Calculated properties

formula & space group & system & functional & result \\
\hline
Al2TaNbS8 & Immm & - & DFT-LDA & formation energy -1.02 eV per atom \\
K4CdAs2 & R-3m & at 2 gigapascals & r²SCAN & calculated lowest direct bandgap 1.268 eV \\
CsLiCdSe2 & I-4m2 & - & GGA-PBEsol & formation energy -1.06 eV per atom \\
CaZrTeO6 & P312 & - & r²SCAN & formation energy -2.52 eV per atom \\